First-principles data

r2SCAN meta-GGA gives Li2Sr2O3 (I4/mmm) a formation energy of -2.4 eV/atom.